Simulation summary

Q: What does r²SCAN+D3(BJ) give for a (100)-oriented surface of Ca2MgAsSb [No. 36] (film thickness 6.6 Å)?
A: The surface energy is 1.07 J/m2.

Q: What does PET-OMat-S (machine-learned potential) give for Li substituting for W in WP2 [Cmc21] (1 in 12)?
A: The substitution energy is 1.02 eV.

Q: What does r²SCAN+D3(BJ) give for a freestanding sheet of TiSnS3Se [No. 6] (2-layer)?
A: The theoretical band gap is 0.62 eV.

Q: What does HSE06 give for a (010)-oriented surface of Ba2Y2O5 [No. 12] (film thickness 6.4 Å)?
A: The ionization energy is 4.18 eV.

Q: What does EV93 give for a (100)-oriented surface of HgZn2S3 [No. 44] (film thickness 3.9 Å)?
A: The ionization energy is 5.56 eV.

Q: What does MACE-MPA-0 (machine-learned potential) give for Sr3RuSb2O6 [No. 164]?
A: The energy of formation is -1.76 eV/atom.

Task: estimate the optB88-vdW result for KScSe2 [No. 160] (remark: doubtful: it includes the strain energy of another functional's geometry).
Answer: energy of formation -1.74 eV/atom

Task: estimate the HSE06 result for Al substituting for Si in Pt5AgSi [P4/mmm] (1 in 4) (remark: doubtful: it includes the strain energy of another functional's geometry).
Answer: substitution energy 0.35 eV

Q: What does PET-MAD-S 1.6 (machine-learned potential) give for a (110)-oriented surface of TiTaWRu [No. 99] (film thickness 4.4 Å)?
A: The surface energy is 2.87 J/m2.

Q: What does r²SCAN give for a neutral vacancy on the oxygen sublattice (VO) (site 2 of 3) in LiBa5Nb4O15 [No. 166] (periodic cell with 25 atoms)?
A: The density of states within about 0.4 eV of the Fermi level is 0.206 states/eV per atom.

Q: What does r²SCAN give for a neutral vacancy on the vanadium sublattice (v(V)) (14-fold site) in V6Al2C [No. 71] (36-atom supercell, referenced to the pure elements)?
A: The defect formation energy is 3.38 eV.

Task: estimate the HSE06 result for RbBeF3 [No. 19].
Answer: energy of formation -3.28 eV/atom

Q: What does LDA give for Ga5AlN5As [No. 8]?
A: The density of states within about 0.4 eV of the Fermi level is 0.042 states/eV per atom.

Q: What does r²SCAN give for Ag substituting for Rh in Y3IrRhPtZn3 [P3] (1 in 6)?
A: The substitution energy is 1.15 eV.

Q: What does r²SCAN+D3(BJ) give for Na substituting for Ti in ilmenite-type ZnTiO3 [R-3] (1 in 8)?
A: The substitution energy is 10.83 eV.

Task: estimate the PBEsol result for a (11-20)-oriented surface of ZrNb3Al2C2 [No. 156] (film thickness 7.8 Å).
Answer: surface energy 2.67 J/m2

Q: What does PBEsol give for hafnium substituting for zirconium (HfZr) in ZrNiAl [No. 189] (1/9 substitution)?
A: The substitution energy is 0.02 eV.

Task: estimate the r²SCAN result for Y2Pd4CuGa3 [P-4m2].
Answer: lattice constant a 4.017 Å and lattice constant c 11.10 Å

Task: estimate the HSEsol result for platinum substituting for iridium (PtIr) in A15 Mo3Ir (1/8 substitution).
Answer: density of states within about 0.4 eV of the Fermi level 0.868 states/eV per atom

Q: What does r²SCAN+rVV10 give for Sc2ZnAl3 [No. 194]?
A: The energy of formation is -0.51 eV/atom.

Q: What does r²SCAN give for Co8MnAl3Ga4 [No. 221]?
A: The net moment is 0.41 μB/atom.

Q: What does PBEsol give for Mn4GeS8 [No. 216] (remark: without LO-TO splitting)?
A: The top optical phonon is 448 cm-1.

Q: What does r²SCAN+rVV10 give for iron substituting for titanium (FeTi) (site 2 of 2) in La4Ti3O12 [No. 148] (1/6 substitution)?
A: The net spin moment of the cell is 4 μB and the largest spin moment on one atom is 3.311 μB.

Task: estimate the PBEsol result for a (100)-oriented surface of Ta3Mo [No. 139] (film thickness 6.9 Å).
Answer: work function 4.80 eV

Q: What does LDA give for Y4CSeS [No. 74]?
A: The density of states within about 0.4 eV of the Fermi level is 0.586 states/eV per atom.

Q: What does MS-PBEl give for a neutral vacancy on the bismuth sublattice (VBi) in Ba3ScBi2O9 [No. 164] (30-atom supercell, referenced to the pure elements) (remark: doubtful: it includes the strain energy of another functional's geometry)?
A: The defect formation energy is 7.79 eV.

Task: estimate the PBEsol result for a neutral vacancy on the copper sublattice (VCu) (site 2 of 2) in PtCuAl [No. 164] (periodic cell with 36 atoms).
Answer: density of states within about 0.4 eV of the Fermi level 0.338 states/eV per atom

Task: estimate the r²SCAN result for a (100)-oriented surface of CsCNSe [No. 62] (film thickness 12.1 Å).
Answer: ionization energy 5.56 eV

Q: What does r²SCAN+rVV10 give for a (110)-oriented surface of WRu3CoSi5 [No. 99] (film thickness 4.1 Å)?
A: The density of states within about 0.2 eV of the Fermi level is 0.605 states/eV per atom.

Q: What does r²SCAN+rVV10 give for HMnCl3 [No. 2] (remark: not the ground state; doubtful)?
A: The mean electron mass is 1.57 m_e.

Q: What does PBEsol give for a (110)-oriented surface of Sc4FeGa3 [No. 123] (film thickness 6.8 Å)?
A: The work function is 3.95 eV.

Task: estimate the AM05 result for P substituting for O (site 1 of 3) in Al2O3 [P21/c] (8.33% P).
Answer: theoretical gap between filled and empty levels 0.000 eV